Computed values

An O atom (bonded to 1 In, 1 Ga and 1 Zn; 3.06 Å from the defect) (the lower in shift of 2 such) at an O vacancy holding one H (charge -1; as H on metal; the missing O was bonded to 2 In and 2 Zn; nearest metals Zn at 1.8 Å, Zn at 2.0 Å, In at 2.1 Å, In at 2.6 Å and Zn at 3.8 Å) in amorphous InGaZnO4 was studied in r2SCAN (remark: not checked against measurements; a learned potential made the glass; it may ionize in a larger cell; metals trap two of the electrons, and in HSE06 such forms are almost never as stable as charge +1; without the cell's charged background, about 0.2 eV higher per unit of positive charge; with the core hole its sign may differ), where its initial-state O 1s binding energy relative to the average for oxygen in the defect-free film equals -0.28 eV and its initial-state ΔBE(O 1s) vs. the same atom without the defect equals -0.05 eV.

interstitial H near the interface of nitrided SiO2 on Si(110) (host a-SiO<sub>2</sub>, depth from interface 2: 5.1 Å, bonded neighbors: 1 O at q = +1, 1 Si at q = -1) was studied in r2SCAN (remark: one site in one model; one charge is only metastable; its depth differs with its charge; the same calculation in HSE06 missed its lab check), where its (+1/0) charge transition level above the Si VBM equals 1.34 eV and its (0/-1) charge transition level above the Si VBM equals -0.49 eV.